La2AlCd (P4/mmm, no. 123) | GGA-PBEsol | Debye temperature from elastic wave velocities: 206.6 K
K4AuICl2 (P2/m) | MACE-MPA-0 (machine-learned potential) | Debye temperature from elastic wave velocities: 148.4 K